{"compound": "hydroxylated α-cristobalite SiO2(101) (single silanols, 4.9 OH/nm²)", "system": "surface O atom (bonded to H and Si, and to Ta of the adsorbate; level with the adsorbate-free surface's top heavy atom) beside the adsorbed product of the step O-TaCl4* + AlMe3 → O-TaMeCl3* + AlMe2Cl (earlier: TaCl5 binds at O-H and loses Cl as HCl), at a coverage of 0.61/nm²", "method": "r2SCAN ΔSCF on r2SCAN+rVV10 geometries", "remark": "its lab check passed, but had no case like this; the product may have lower forms", "O 1s XPS binding energy referred to the vacuum level of the surface before adsorption and calibrated to a single measured peak [eV]": 539.14, "oxygen 1s core-electron binding energy shift (ΔCEBE) from the same level in the substrate [eV]": 1.17, "ΔBE_initial(O 1s) vs. substrate peak [eV]": 1.06, "final-state (screening) contribution to the O 1s binding energy shift from the substrate line [eV]": 0.11}
{"compound": "clean monoclinic HfO2(001) surface", "system": "surface O atom (bonded to H and 2 Hf; donating an H bond to O; level with the adsorbate-free surface's top heavy atom) beside reacted MeOH (split into CH3O (on Hf) and H (on O)), at a coverage of 0.95/nm²", "method": "HSE06 ΔSCF on r2SCAN+rVV10 geometries", "remark": "its lab check passed, but had no case like this; the surface is metastable, as it has a lower form; other products may be lower", "O 1s XPS binding energy referred to the vacuum level of the surface before adsorption and calibrated to a single measured peak [eV]": 537.42, "oxygen 1s core-electron binding energy shift (ΔCEBE) from the same level in the substrate [eV]": 1.38}
{"compound": "amorphous Al2O3 surface with F at an areal density of 7.2 atoms/nm²", "system": "O atom (bonded to H and C; donating an H bond to F) of intact adsorbed HCOOH, at a coverage of 0.90/nm²", "method": "PBEsol ΔSCF on r2SCAN+rVV10 geometries", "remark": "its lab check passed, but had no case like this; one small patch, and a learned potential made the glass; the surface is metastable, as it has a lower form; less sure, as electrons probably drifted into a level that the hole pulls down", "O 1s XPS binding energy referred to the vacuum level of the surface before adsorption and calibrated to a single measured peak [eV]": 541.29, "oxygen 1s core-electron binding energy shift (ΔCEBE) from the same level in the substrate [eV]": 3.55}